r2SCAN+rVV10 gives the band of the Ge-H stretch of GeH bonded to Cl and two Si (one mode per cell) at the reacting site before the step Cl* + H* → HCl(g) (with one atom from each of two neighbouring top atoms that aren't dimerised (GeH-Cl and GeH-H); each site atom also has an outer H) on Si(001)-(2×1) surface terminated with hydrogen except at the reaction site (lateral cell size 2.4 nm²) (remark: not checked against measurements; this method's intensities are noisy on Si and Ge, and weak ones by twofold or more) an infrared intensity (per cell, field normal to the surface) of 0.1 km/mol.